First-principles data

the second transition state in the aqueous cleavage of the Mo-O bond of MoO2(OH)-OMoO2OH (a cluster model of MoO3) by HF, no further explicit waters, etchant at 1 mol/L, a path on which the metal first binds the new group; at this point: Mo-O breaks / ωB97M-V/SMD//B3LYP-D4 / IAO charge on the central Mo atom: 2.03 e / intrinsic atomic orbital (IAO) charge of the departing oxygen: -0.63 e